Ru₄ThP₁₂ (Im3̄, no. 204)
functional: HSE06 with spin–orbit coupling
intrinsic carrier conc. (T = 300 K): 2e+16 per cm³
intrinsic carrier conc. (T = 600 K): 2.2e+18 per cm³
intrinsic carrier conc. (T = 900 K): 1.2e+19 per cm³